## isolated neutral Kr–Os diatomic system, lowest-lying state found, measured from the free-atom dissociation limit
scalar-relativistic MP2 results
remark: not checked against measurements; lacks spin-orbit coupling, which matters here
interaction energy ΔE_int at 3.25 Å: 0.076 eV

## an isolated pair of neutral N and Pb atoms, lowest electronic state found, relative to the separate atoms
scalar-relativistic Hartree-Fock results
remark: not checked against measurements; lacks spin-orbit coupling, which matters here
interaction energy ΔE_int at 0.8 Å: 187.2 eV
interaction energy ΔE_int at 0.9 Å: 117.9 eV
interaction energy ΔE_int at 1 Å: 75.43 eV
interaction energy ΔE_int at 1.1 Å: 48.30 eV
interaction energy ΔE_int at 1.2 Å: 30.69 eV
interaction energy ΔE_int at 1.3 Å: 19.25 eV

## isolated neutral Mg–Cs diatomic system, lowest-lying state found, measured from the free-atom dissociation limit
scalar-relativistic CCSD(T) results
remark: not checked against measurements
interaction energy ΔE_int at 1.1 Å: 88.93 eV
interaction energy ΔE_int at 1.2 Å: 64.64 eV
interaction energy ΔE_int at 1.3 Å: 47.64 eV
interaction energy ΔE_int at 1.4 Å: 35.22 eV
interaction energy ΔE_int at 1.5 Å: 26.04 eV
interaction energy ΔE_int at 1.6 Å: 19.32 eV

## isolated neutral Ga–Se diatomic system, lowest-lying state found, measured from the free-atom dissociation limit
scalar-relativistic ωB97M-V results
remark: not checked against measurements
interaction energy ΔE_int at 0.25 Å: 10688.7 eV
interaction energy ΔE_int at 0.3 Å: 7005.1 eV
interaction energy ΔE_int at 0.35 Å: 4628.2 eV
interaction energy ΔE_int at 0.4 Å: 3199.6 eV
interaction energy ΔE_int at 0.45 Å: 2299.6 eV
interaction energy ΔE_int at 0.5 Å: 1674.7 eV

## isolated neutral Sr–Y diatomic system, lowest-lying state found, measured from the free-atom dissociation limit
scalar-relativistic ωB97M-V results
remark: not checked against measurements
interaction energy ΔE_int at 0.7 Å: 740.7 eV
interaction energy ΔE_int at 0.8 Å: 471.5 eV
interaction energy ΔE_int at 0.9 Å: 310.4 eV
interaction energy ΔE_int at 1 Å: 207.9 eV
interaction energy ΔE_int at 1.1 Å: 141.8 eV
interaction energy ΔE_int at 1.2 Å: 97.08 eV

## isolated neutral Ne–Mg diatomic system, lowest-lying state found, measured from the free-atom dissociation limit
scalar-relativistic r²SCAN results
remark: not checked against measurements
interaction energy ΔE_int at 2.4 Å: 0.319 eV
interaction energy ΔE_int at 2.6 Å: 0.207 eV
interaction energy ΔE_int at 2.8 Å: 0.129 eV
interaction energy ΔE_int at 3 Å: 0.076 eV
interaction energy ΔE_int at 3.25 Å: 0.036 eV

## isolated neutral He–F diatomic system, lowest-lying state found, measured from the free-atom dissociation limit
scalar-relativistic CCSD(T) results
remark: not checked against measurements
interaction energy ΔE_int at 1.2 Å: 2.420 eV
interaction energy ΔE_int at 1.3 Å: 1.606 eV
interaction energy ΔE_int at 1.4 Å: 1.059 eV
interaction energy ΔE_int at 1.5 Å: 0.692 eV
interaction energy ΔE_int at 1.6 Å: 0.447 eV
interaction energy ΔE_int at 1.8 Å: 0.178 eV

## isolated neutral Ar–Ti diatomic system, lowest-lying state found, measured from the free-atom dissociation limit
scalar-relativistic r²SCAN results
remark: not checked against measurements
interaction energy ΔE_int at 0.5 Å: 860.9 eV
interaction energy ΔE_int at 0.6 Å: 518.2 eV
interaction energy ΔE_int at 0.7 Å: 322.7 eV